C54 titanium disilicide(100) surface, 9.5 Å thin film; vdW-DF-C09; vacuum work function 3.8 eV; vs observed: TiSi2 (Fddd): work function = 3.95 eV
Li-Pd compound LiPd, (11-20)-oriented slab, roughly 10 angstroms thick; PBE; vacuum work function 3.4 eV
scandium aluminum nitride (Sc4AlN5) (C2/m), (100) surface, 4.5 Å thin film; optB88-vdW; vacuum work function 3.3 eV
magnesium iridium silicide (MgIr2Si) (Fm-3m), (110) surface, 8.4 Å thin film; LDA; vacuum work function 4.8 eV
Si2CGe(100) surface (P-4m2), 5.2 Å thin film; PBEsol (remark: doubtful); vacuum work function 4.7 eV
tantalum selenide (Ta2Se) (P4/nmm), (100) surface, 8.4 Å thin film; rev-vdW-DF2; vacuum work function 4.3 eV
dicobalt boride(101) surface (I4/mcm), 6.4 Å thin film; PBEsol; vacuum work function 4.8 eV
lanthanum ruthenium silicide (LaRu2Si2) (I4/mmm), (100) surface, 8.4 Å thin film; PBEsol; vacuum work function 4.3 eV
TiGeSi (F222), (110) surface, 6.3 Å film; optB86b-vdW; vacuum work function 4.8 eV
TiMoC (P3m1), (11-20) surface, 7.5 Å film; optB86b-vdW; vacuum work function 3.8 eV
strontium tin phosphide (SrSnP) (P4/nmm), (100) surface, 10.8 Å thin film; PW91; vacuum work function 3.2 eV
loellingite iron diarsenide(100) surface, 7.9 Å thin film; LDA; vacuum work function 5.0 eV